When substitutional Fe on the Pt site (Fe_Pt) (13-fold site) in PdPt2Ge [Fmmm] (substituted fraction x = 1/16) is calculated with PBEsol, the substitution energy E_sub is 0.65 eV.
When Cl substituting for S (next to 2 Pt and 1 Zr) in ZrPt3S3Se5 [Pm] (1 in 6) is calculated with SOGGA11 (remark: doubtful: it includes the strain energy of another functional's geometry), the substitution energy E_sub is 0.29 eV.
When substitutional P on the O site (P_O) in powellite (calcium molybdate) (substituted fraction x = 1/16) is calculated with r2SCAN, the substitution energy E_sub is 6.57 eV.
When substitutional As on the N site (As_N) (next to 3 Nb and 3 V) in V2Nb3N5 [P-6m2] (substituted fraction x = 1/20) is calculated with r2SCAN+D3(BJ), the substitution energy E_sub is 4.84 eV.
When substitutional Ag on the Pt site (Ag_Pt) (next to 8 Al and 2 Cu) in Al8CuPt2Rh [P422] (substituted fraction x = 1/4) is calculated with PBEsol, the substitution energy E_sub is 2.36 eV.
When S substituting for O (4-fold site) in LuTaO4 [P2/c] (1 in 16) is calculated with PBEsol, the substitution energy E_sub is 4.25 eV.
We ran r2SCAN+rVV10 on substitutional Pt on the Ag site (Pt_Ag) (next to 3 Te) in Ag2Rb2SeTe [P-6m2] (substituted fraction x = 1/8) and found that its substitution energy E_sub is 0.52 eV.
We ran PBEsol on substitutional Ca on the Mg site (Ca_Mg) in ordered Mg0.5Hg0.5O [R-3m] (substituted fraction x = 1/13) and found that its substitution energy E_sub is -0.63 eV.
When Ga substituting for B (site 5 of 5) in MgB7 [Imma] (1 in 56) is calculated with HSE06, the substitution energy E_sub is 3.13 eV.
We ran SevenNet-0 (machine-learned potential) on substitutional Sb on the Bi site (Sb_Bi) (site 1 of 3) in pavonite (Bi3AgS5) (substituted fraction x = 1/18) and found that its substitution energy E_sub is 0.36 eV.
We ran vdW-DF2 on substitutional Sn on the Al site (Sn_Al) in Al2InSc3N6 [Pmmm] (substituted fraction x = 1/8) (remark: doubtful: it includes the strain energy of another functional's geometry) and found that its substitution energy E_sub is 4.70 eV.
When As substituting for Te in KTlTe2 [I4/mcm] (1 in 16) is calculated with r2SCAN+D4, the substitution energy E_sub is 1.58 eV.
We ran PET-OMAD-S (machine-learned potential) on In substituting for Sn (site 2 of 4) in Sn2Si2Ge3 [Cm] (1 in 12) and found that its substitution energy E_sub is 0.35 eV.
We ran r2SCAN on substitutional Ta on the Sc site (Ta_Sc) in InZnPd4Sc2 [R-3m] (substituted fraction x = 1/8) and found that its substitution energy E_sub is 1.95 eV.
We ran HSE06 on substitutional Co on the Pd site (Co_Pd) in PdSrP [P2_13] (substituted fraction x = 1/8) and found that its substitution energy E_sub is 1.47 eV.
When substitutional Nb on the Hf site (Nb_Hf) in TiHfGe [P4/nmm] (substituted fraction x = 1/8) is calculated with r2SCAN+SOC, the substitution energy E_sub is 0.52 eV.
When Hf substituting for Nb in NbMo3 [P4/mmm] (1 in 8) is calculated with TM (remark: doubtful: it includes the strain energy of another functional's geometry), the substitution energy E_sub is 0.17 eV.
When Li substituting for Pd (next to 4 Ag and 8 Pd) in Pd4Ag [C2/m] (1 in 28) is calculated with MACE-MPA-0 (machine-learned potential), the substitution energy E_sub is -1.04 eV.
We ran r2SCAN on substitutional Te on the S site (Te_S) in Sc2SbS [R-3m] (substituted fraction x = 1/7) and found that its substitution energy E_sub is 1.65 eV.
When Ga substituting for Al (site 3 of 3) in InAl3PAs3 [Pmm2] (1 in 12) is calculated with HSE06 (remark: doubtful: it includes the strain energy of another functional's geometry), the substitution energy E_sub is 0.42 eV.
We ran PET-OMat-S (machine-learned potential) on substitutional Sc on the Y site (Sc_Y) in ZnCo3Y2Ge4 [C222] (substituted fraction x = 1/6) and found that its substitution energy E_sub is 0.59 eV.
When substitutional As on the Ta site (As_Ta) (site 2 of 2) in 6R-tantalum(IV) sulfide (substituted fraction x = 1/8) is calculated with HSE06+D3(BJ), the substitution energy E_sub is 4.50 eV.
We ran PBEsol on substitutional Ga on the C site (Ga_C) in CN [Pnnm] (substituted fraction x = 1/32) and found that its substitution energy E_sub is 4.43 eV.
We ran r2SCAN+SOC on substitutional Al on the Au site (Al_Au) in AuNb3N [R-3m] (substituted fraction x = 1/7) and found that its substitution energy E_sub is 0.11 eV.
We ran r2SCAN+SOC on substitutional Li on the Au site (Li_Au) in GaAuPt6 [P4/mmm] (substituted fraction x = 1/4) (remark: doubtful: it includes the strain energy of another functional's geometry) and found that its substitution energy E_sub is -1.72 eV.
When substitutional Ba on the Rb site (Ba_Rb) (7-fold site) in LiRb2AsO4 [P2_1] (substituted fraction x = 1/8) is calculated with HSE06, the substitution energy E_sub is -0.03 eV.
When substitutional Al on the In site (Al_In) (site 2 of 2) in In3AuTi4 [P4/mmm] (substituted fraction x = 1/12) is calculated with PET-MAD-S 1.6 (machine-learned potential), the substitution energy E_sub is -0.34 eV.
We ran PBEsol on I substituting for At (2-fold site) in a sheet of LaAt3 (1 in 24) and found that its substitution energy E_sub is -0.39 eV.
When Mn substituting for Ir in V6IrNi [Pm-3] (1 in 4) is calculated with OFR2 (remark: doubtful: it includes the strain energy of another functional's geometry), the substitution energy E_sub is 1.27 eV.
We ran LDA on Bi substituting for Cd in Yb2CdS4 [I41/amd] (1 in 4) (remark: doubtful: it includes the strain energy of another functional's geometry) and found that its substitution energy E_sub is 1.98 eV.
When substitutional Sb on the Si site (Sb_Si) in ordered Sn0.25Si0.25Ge0.5 [Amm2] (substituted fraction x = 1/8) is calculated with MACE-MPA-0 (machine-learned potential), the substitution energy E_sub is 0.10 eV.
When substitutional Cu on the Al site (Cu_Al) in delafossite silver aluminum oxide [R-3m] (substituted fraction x = 1/7) is calculated with r2SCAN, the substitution energy E_sub is 6.80 eV.